First-principles data

According to rev-vdW-DF2//r2SCAN+rVV10, the reaction RuO4 → RuO3* + O* at a full inhibitor layer of trimethoxy(phenyl)silane (bound by SiPh(OMe)3 → SiC8H11O2* + CH3O*; 1.1 per nm²), less one molecule per cell, on TiN (100), bare (supercell area of 1.78 nm²) (remark: not checked against measurements; other bonds change too) has a reaction energy (from the separated reactants to the adsorbed products) of -7.83 eV.
At the rev-vdW-DF2 level, the reaction cyclo[CH(SiH)CHCHCHCH]* → (Cp)* + SiH* on Sc/Si-terminated ScSi(010) (axes c < a < b) (remark: the saddle has no imaginary mode on a rigid slab) shows a Si-C distance in the transition state (breaking bond) of 2.06 Å, a net Bader charge on the adsorbate in the transition state of -1.07 e and a zero-point correction to the forward barrier of -0.03 eV.
At the r2SCAN-D4//ωB97X-D3(BJ) level, the gas-phase dissociative electron attachment e⁻ + Zr(NHMe)(OMe)3 → Zr(OMe)3⁻ + NHMe (remark: not checked against measurements) shows a thermochemical threshold energy at 0 K of 3.46 eV.
At the rev-vdW-DF2//r2SCAN+rVV10 level, the reaction Si-H* + Mo(cht)(CO)3 → Si-Mo(CO)3(cht·H)* (Mo(cht)(CO)3 = tricarbonyl(cycloheptatriene)molybdenum) on Si(100)-(2×1), with one H on each dimer atom (1.18 nm² cell) (remark: not checked against measurements) shows a reaction energy (from the separated reactants to the adsorbed products) of -0.21 eV.
At the r2SCAN+rVV10//rev-vdW-DF2 level, the reaction AlH(CH3)2* + ScI3* → AlH(CH3)2I* + ScI2* on Al/Sc-terminated Al3Sc(111) (remark: the same calculation in rev-vdW-DF2 missed its lab check; the saddle is only one stage's, and another may be higher; DFT didn't follow the whole path; the top lies below the separated reactants or products) shows an activation barrier from the separately adsorbed reactants of 0.81 eV.
According to HISS, an O vacancy holding one H in amorphous In-Ga-Zn oxide (In:Ga:Zn = 4:1:1) (mean over sites) (remark: a learned potential made the glass; not checked against measurements; leaves out sites that trap nothing, so probably too deep for the whole film; some of its traps are shallow in r2SCAN, and may ionise in a larger cell) has a transition level below conduction band (+1/-1) of -0.67 eV and a transition level below conduction band (+1/-1, after any downhill hop at each charge) of -0.69 eV.
According to r2SCAN on HSE06 geometries, F_N in wurtzite gallium nitride in P63mc (+1 charge state, S = 1/2, symmetry close to Cs) (remark: this charge is never the stable one) has a net spin on all the F atoms of 0.13 electrons, a net spin on all the Ga atoms of 0.50 electrons and a net spin on all the N atoms of 0.37 electrons.
According to transition-state theory on PBEsol, Ag on graphene (one adsorbed atom) (remark: the same calculation in r2SCAN+rVV10 missed its lab check on barriers; the prefactor is assumed, and may be tenfold off; only a scale, as the barrier is under 3 kT) has a rate per path of hopping in the easiest direction (25 °C) of 5.7e+12 s⁻¹, a rate per path of hopping in the easiest direction (100 °C) of 7.3e+12 s⁻¹, a rate per path of hopping in the easiest direction (250 °C) of 1e+13 s⁻¹ and a rate per path of hopping in the easiest direction (400 °C) of 1.4e+13 s⁻¹.